Computed values

| Crystal | Space group | System | Theory | Result |
|---|---|---|---|---|
| Be<sub>2</sub>Mg<sub>2</sub>Se<sub>3</sub>S | Cm | - | DFT (r2SCAN) | lowest optical-branch frequency at the BZ center (negative for an imaginary mode) 65.44 cm^-1; direction-averaged optical dielectric constant 4.795; directionally averaged long-wavelength refractive index 2.190 |
| Rh<sub>3</sub>PtAl<sub>4</sub> | Pmmm | P = 3 GPa | DFT (r2SCAN) | lowest optical-branch frequency at the BZ center (negative for an imaginary mode) 99.66 cm^-1 |
| Sb<sub>3</sub>Se<sub>2</sub> | R-3m | - | WC | lowest optical-branch frequency at the BZ center (negative for an imaginary mode) 45.80 cm^-1 |
| calcium pyroantimonate | C2/m | - | DFT (PBEsol) | lowest optical-branch frequency at the BZ center (negative for an imaginary mode) 81.38 cm^-1; direction-averaged optical dielectric constant 3.400; directionally averaged long-wavelength refractive index 1.844 |